compound; symmetry; system; method; theoretical minimum direct band gap [eV]
CdHgZnS₃; P3m1, trigonal; -; GW (G0W0@PBE); 0.913
La2ReO5; I4/m; -1% uniaxial strain along [110]; vdW-DF-cx; 1.003
BaPbHf₂O₆; P4/mmm, tetragonal; -; HSE06@PBE; 4.939
PbSc₂B₂O₇; R32, rhombohedral; +2% axial strain in the [0001] direction; PBE; 4.220